* Al2Ga3InAs6 in P3m1, No. 156, (11-20) biaxial strain, ε = -1%: GFN1-xTB (tight binding) strain energy Es 0.663 meV atom⁻¹, mean biaxial stress (tension positive) -0.486 GPa
* rubidium-intercalated graphite (RbC8), -2.25% [010] uniaxial strain, lateral dimensions fixed: DFT-r2SCAN strain energy Es 13.48 meV atom⁻¹, axial stress under uniaxial loading (tensile positive) -14.63 GPa